Simulation summary

bixbyite scandium(III) oxide, O-site vacancy by HSE06 => transition level ε(2+/+) measured from the VBM 3.44 eV, transition level ε(2+/+) measured down from the CBM 2.26 eV, transition level ε(+/0) measured from the VBM 4.22 eV, transition level ε(+/0) measured down from the CBM 1.48 eV, transition level ε(0/−) measured from the VBM 5.45 eV, transition level ε(0/−) measured down from the CBM 0.24 eV
Ti₂Si₂O₇ [#12], (001)-oriented surface, outermost layer O, subsurface Si, from the bulk band edges by r2SCAN+U => electron affinity 7.66 eV